DFT results

| Compound | Symmetry | Method | ΔHf [eV per atom] |
|---|---|---|---|
| Sc2SeS2 | Immm | HSE06 hybrid DFT | -2.06 |